| formula | space group | system | functional | remark | result | measured |
|---|---|---|---|---|---|---|
| Ra3Pr2O6 | R3 | - | HSE06 | 4f levels left out | calculated smallest direct gap 3.89 eV | - |
| CsUTaO6 | Imma | - | r2SCAN | - | calculated smallest direct gap 2.05 eV | - |
| Mg2Ni3O8 | C2/m | no spin | r2SCAN | - | calculated smallest direct gap 1.29 eV | - |
| NO2 | P-1 | - | r2SCAN+D4 | - | calculated smallest direct gap 2.32 eV | - |
| CsI | Imma | - | PBE | - | calculated smallest direct gap 3.80 eV | CsI (CsCl type, Pm-3m): band gap = 6.1 eV |
| matlockite-type SrClF | P4/nmm | - | HSE06 | - | calculated smallest direct gap 7.36 eV | - |
| RbLiPtTe2 | P21/m | - | HSE06 | - | calculated smallest direct gap 1.92 eV | - |
| rocksalt AgBr | - | - | HSEsol | - | calculated smallest direct gap 3.75 eV; ρ_calc 6.70 g cm⁻³; decomposition energy (negative if stable) -92 meV per atom | density = 6.47 g/cm³ (face centered cubic); AgBr (phase not stated): smallest direct gap = 4.44 eV (4.2 K, exciton peak plus binding energy, optical absorption) |